Simulation summary

carbon (Fd-3m, #227), substitutional Ga impurity, charge +1, spin 1, about C3v symmetry, nucleus: C with 4 C at 1.53 to 1.54 Å, 3.73 Å from the atom with the most spin, mean of 6 alike / r²SCAN on HSE06 geometries (remark: probably depends on the cell's size; in a test radical the isotropic part was over 25% off the all-electron value) / isotropic ¹³C hyperfine coupling a 1.42 MHz / axial ¹³C hyperfine coupling b (A∥ = a + 2b) 0.95 MHz
4H-SiC (P63mc), S on C's site next to a vacancy of Si, 4H polytype, charge -1, spin 1/2, on the hexagonal site of C and the quasi-cubic site of Si, about C1 symmetry, nucleus: C with 4 Si at 1.87 to 1.91 Å, 2.91 Å from the atom with the most spin / DD-PBE0 on HSE06 geometries / isotropic ¹³C hyperfine coupling a 16.4 MHz / axial ¹³C hyperfine coupling b (A∥ = a + 2b) 4.98 MHz / net spin on the atom (in its Voronoi cell) 0.045 electrons
monoclinic hafnium oxide, Mg–C defect pair (Mg_{Hf}–C_{O}), charge -1, spin 1/2, on the O site with 3 Hf at a mean 2.08 Å, about C1 symmetry, nucleus: C with 1 O at 1.39 Å, 2 Hf at 2.21 to 2.47 Å and 1 Mg at 2.34 Å, part of the defect and with the most spin / PBEsol on HSE06 geometries (remark: this charge is never the stable one) / isotropic ¹³C hyperfine coupling a 46.8 MHz / axial ¹³C hyperfine coupling b (A∥ = a + 2b) 53.2 MHz / net spin on the atom (in its Voronoi cell) 0.586 electrons
gallium arsenide, Ga–C defect pair (Ga_{As}–C_{As}), charge 0, spin 1/2, about Cs symmetry, nucleus: C with 4 Ga at 1.98 to 2.07 Å, part of the defect, 4.34 Å from the atom with the most spin / DD-PBE0 on HSE06 geometries (remark: probably depends on the cell's size) / isotropic ¹³C hyperfine coupling a -0.62 MHz / axial ¹³C hyperfine coupling b (A∥ = a + 2b) 0.19 MHz / net spin on the atom (in its Voronoi cell) 0.000 electrons
HZO (Pc, #7), Si–C defect pair (Si_{Hf}–C_{O}), polar orthorhombic phase, Hf and Zr in alternate (001) planes, charge -1, spin 1/2, on the O site with 2 Hf and 2 Zr at a mean 2.19 Å, about C1 symmetry, nucleus: C with 1 Si at 1.87 Å, 2 Zr at 2.33 to 2.44 Å and 1 Hf at 2.35 Å, part of the defect and with the most spin / PBEsol on HSE06 geometries (remark: this charge is never the stable one) / isotropic ¹³C hyperfine coupling a 52.8 MHz / axial ¹³C hyperfine coupling b (A∥ = a + 2b) 54.5 MHz / net spin on the atom (in its Voronoi cell) 0.645 electrons
alpha-alumina (R-3c, #167), Ga–C defect pair (Ga_{Al}–C_{O}), charge +3, spin 1/2, about C1 symmetry, nucleus: C with 2 O at 1.40 to 1.42 Å, 1 Ga at 2.12 Å and 1 Al at 2.16 Å, part of the defect and with the most spin / HSE / isotropic ¹³C hyperfine coupling a 95.2 MHz / axial ¹³C hyperfine coupling b (A∥ = a + 2b) 69.1 MHz / net spin on the atom (in its Voronoi cell) 0.586 electrons / net s spin on the atom (in its PAW sphere) 0.025 electrons / net p spin on the atom (in its PAW sphere) 0.347 electrons
beta-Si3N4 (P63/m), C on N's site next to Si on N's site, charge +1, spin 1/2, on the N site with 3 Si at a mean 1.73 Å and the N site with 3 Si at a mean 1.73 Å, about C1 symmetry, nucleus: C with 4 Si at 1.86 to 1.88 Å, part of the defect, 1.88 Å from the atom with the most spin / DD-PBE0 on HSE06 geometries (remark: this charge is never the stable one) / isotropic ¹³C hyperfine coupling a -4.01 MHz / axial ¹³C hyperfine coupling b (A∥ = a + 2b) 0.89 MHz / net spin on the atom (in its Voronoi cell) 0.002 electrons